LiInPI in R3m, at 1 GPa by GLLB-SC -> electron effective mass m* 0.41 m0
ZnSiO3 in Ibam, +0.75% uniaxial strain along [100] by PBEsol -> electron effective mass m* 0.46 m0